Simulation summary

We ran vdW-DF-C09 on the (001) face of Ta-Pt compound Ta2Pt (space group I4/mmm) (d_slab = 12.7 Å) and found that its work function is 4.6 eV.
When the (10-10) face of Mn-Rh-Pt compound Mn3Rh2Pt (space group P-3m1) (d_slab = 3.7 Å) is calculated with hybrid DFT (HSE06), the work function is 4.3 eV.